O<sub>6</sub>Pb<sub>2</sub>SnZr (space group R3m) | MACE-MPA-0 (machine-learned potential) | enthalpy of formation: -2.1 eV per atom
Lu<sub>2</sub>N<sub>4</sub>O<sub>3</sub>Si<sub>3</sub> (space group P-42<sub>1</sub>m) | GGA-PBE (remark: doubtful) | enthalpy of formation: -2.0 eV per atom